Task: estimate the r²SCAN result for KSbF6 (P42/mcm) (remark: has imaginary modes).
Answer: static dielectric constant 5.9

Task: estimate the r²SCAN result for KErP₂S₇ (P2₁/c).
Answer: static dielectric constant 8.5

Q: What does r2SCAN and PBEsol+U give for Cu3Mo2O9 (P-1)?
A: The static dielectric constant is 8.1.

Task: estimate the r2SCAN and r2SCAN+rVV10 result for ordered Sn₀.₁₂₅Ge₀.₈₇₅Te (R3m).
Answer: static dielectric constant 82.6

Task: estimate the r2SCAN+U and HSE06 result for Rb₈Fe₂O₇ (P2₁/c).
Answer: static dielectric constant 8.5

Task: estimate the r²SCAN result for MgTiNi2Bi2 (I-42d).
Answer: static dielectric constant 32.7

Q: What does r2SCAN and HSE06 give for GdNbO₄ (gadolinium niobate) (P2/c)?
A: The static dielectric constant is 16.8.

Q: What does r²SCAN give for RbBe₂(BO₃)F₂ (rubidium beryllium fluoroborate) (R32)?
A: The static dielectric constant is 4.8.

Task: estimate the r2SCAN and r2SCAN+rVV10 result for KTlCl₄ (I4₁/a).
Answer: static dielectric constant 8.4

Task: estimate the r²SCAN result for NaHSO4 (P21/c).
Answer: static dielectric constant 4.7

Q: What does r²SCAN give for FeSi-type ruthenium monosilicide (P2₁3)?
A: The static dielectric constant is 49.8.

Q: What does r2SCAN and r2SCAN+rVV10 give for Sr₃AsN (Pnma)?
A: The static dielectric constant is 22.8.

Q: What does r2SCAN and r2SCAN+rVV10 give for WMo₃Se₂S₆ (P3m1)?
A: The static dielectric constant is 12.0.

Q: What does r²SCAN give for LaAuO3 (Pbcm)?
A: The static dielectric constant is 13.7.

Task: estimate the PBEsol+U result for BaMnAsF (P4/nmm).
Answer: static dielectric constant 14.1

Task: estimate the r2SCAN and r2SCAN+rVV10 result for zinc-blende indium(III) phosphide (F-43m).
Answer: static dielectric constant 12.5
Experimentally, it has a static permittivity of 12.5 (300 K, semi-insulating, microwave transmission interference).

Q: What does r²SCAN give for YBiCu₂O₂S₂ (P4mm)?
A: The static dielectric constant is 35.8.

Task: estimate the r²SCAN result for TiP2O7 (Pa-3).
Answer: static dielectric constant 13.7

Task: estimate the r2SCAN and HSE06 result for cadmium chromium selenide spinel.
Answer: static dielectric constant 11.3
In experiments on it, the static permittivity is 14.2 (spinel, 295 K).

Q: What does r2SCAN and r2SCAN+rVV10 give for CdAlCl₄ (P-1)?
A: The static dielectric constant is 5.5.

Q: What does r²SCAN give for In₂SnO₅ (Cmcm)?
A: The static dielectric constant is 10.3.

Q: What does r2SCAN and r2SCAN+rVV10 give for InSb₂S₄Cl (C2/m)?
A: The static dielectric constant is 40.3.

Q: What does r²SCAN give for SrYAgSe₂S (Cmcm)?
A: The static dielectric constant is 16.5.

Task: estimate the r²SCAN result for double perovskite Sr₂InSbO₆.
Answer: static dielectric constant 15.3
When Sr2InSbO6 (cubic) is measured, the static permittivity is 11 (at 1 MHz).

Q: What does r²SCAN give for Tl2Pt2O7 (Fd-3m)?
A: The static dielectric constant is 15.7.

Q: What does r2SCAN+U and HSE06 give for Cr(SO₄)F (C2/c)?
A: The static dielectric constant is 6.5.

Task: estimate the r2SCAN+U and HSE06 result for Sr₂CrZrO₆ (I4/m).
Answer: static dielectric constant 48.4

Q: What does r²SCAN give for NdGaO₃ (NGO) (Pnma)?
A: The static dielectric constant is 20.2.
As measured, it has a static permittivity of 22 (orthorhombic, at 1 MHz).

Q: What does r²SCAN give for PbSO₃ (lead(II) sulfite) (Pnma)?
A: The static dielectric constant is 27.2.
Experimentally, PbSO3 (phase not stated) has a static permittivity of 17.9.

Q: What does r2SCAN and r2SCAN+rVV10 give for Ba₂Bi₂O₂S₃ (C2/m)?
A: The static dielectric constant is 53.8.

Q: What does r2SCAN and r2SCAN+rVV10 give for BiAlTe₃ (P2₁/m)?
A: The static dielectric constant is 24.3.

Task: estimate the r2SCAN+U and HSE06 result for 9R-BaMnO3 (R-3m).
Answer: static dielectric constant 20.2